Calculated properties

CuMoTi6 (I4/mmm) by DFT-r2SCAN -> volume 16 Å³/atom
AlCo2V (P4/mmm) by DFT-r2SCAN -> density 6.939 g/cm³, mean distance to the nearest neighbour 2.467 Å, lattice constant a 5.710 Å, lattice constant c 5.748 Å, mean distance from the V site to its 8 nearest neighbours 2.471 Å
RhTa (Cmmm) by DFT (LDA) -> mean Fermi velocity 4.286 10⁵ m/s
Ba2Si3Ge (Imm2) by DFT (LDA) -> density of states within about 0.2 eV of the Fermi level 0.520 states/eV per atom
AuPdV (Pmmm), -1% [001] uniaxial strain by DFT-r2SCAN -> longest distance from Pd to its first shell of neighbours 2.810 Å, mean transverse strain 0.328 %
TlHgCsCl6 (P312) by DFT-PBEsol -> mean electron mass 0.85 m_e
CsHoSe2 (R-3m) by WC -> net moment 1.0 μB/atom
Al3In4Sb2As5 (R3m) by PET-MAD-S 1.6 (machine-learned potential) -> elastic constant C44 24.45 GPa, Poisson's ratio (Hill average) 0.294, Vickers hardness (empirical estimate) 4.053 GPa, longitudinal speed of sound in a polycrystal 4.313 km/s, transverse speed of sound in a polycrystal 2.330 km/s, elastic Debye temperature 255.6 K